Calculated properties

Compound	Symmetry	System	Theory	Remark	Result
RbMoSeO$_6$	P312, trigonal	at the lattice parameters of RbMoTeO$_6$	r²SCAN	doubtful: a missing or small moment may come from starting with too little spin, or none	computed bandgap 0.00 eV
La2CrMoO8	C2	-	PBEsol	-	Γ-point frequency of the computational cell's topmost phonon branch 813.6 cm⁻¹; maximum local spin moment 1.385 μ_B
Zn2VO4	C2/m	-	PBEsol+U	-	maximum local spin moment 1.046 μ_B
CaScTaCu$_2$	I$\bar{4}$m2, tetragonal	-	PBEsol	-	lowest zone-centre optic mode frequency (negative when imaginary) 67.88 cm⁻¹; basal-plane resistivity due to electron-phonon scattering at room temperature 134.0 μΩ cm; ρ$_c$ (phonon-limited, 300 K) 230.0 μΩ cm; λ$_e$-ph 0.786; average distance an electron travels between collisions at room temperature 1.505 nm
ScPt2Zn	I4/mmm	-1.5% uniaxial strain along [100]	MACE-MPA-0 (machine-learned potential)	-	lowest zone-centre optic mode frequency (negative when imaginary) 89.67 cm⁻¹
Ba$_2$MgS$_2$Br$_2$	I4/mmm, tetragonal	-	BLYP+D3(BJ)	-	V/N 29.2 Å³/atom
Be2Zn3CdSe2S2Te2	P1	-	HSE06	-	B$_0$ 61 GPa
LaCoIn$_5$	P4/mmm, tetragonal	-	PBEsol+DMFT	-	max. long-lived d moment (PM state) 0.138 μ_B; largest instantaneous d-shell magnetic moment 1.398 μ_B; quasiparticle mass enhancement 1.188